Task: estimate the PBEsol result for the neutral H interstitial (H_i) in WZr4C5 (No. 166) (30 atoms per supercell).
Answer: density of states within about 0.4 eV of the Fermi level 0.204 states/eV per atom

Task: estimate the r²SCAN result for Bi at the Si position (BiSi) (site 3 of 5) in ordered Si0.5Sn0.5 (No. 8) (substitution level 1/15).
Answer: density of states within about 0.4 eV of the Fermi level 0.174 states/eV per atom